Computed values

- Ca4P in Pm-3m, cubic: r²SCAN+rVV10 free-carrier plasma energy without interband screening 1.53 eV, lowest plasmon energy ħω_pl 6.74 eV, solar absorptance of an opaque sample 54 %, light transmittance τv of a 10 nm layer 55 %, avg. Im ε_inter for λ from 800 to 2500 nm 21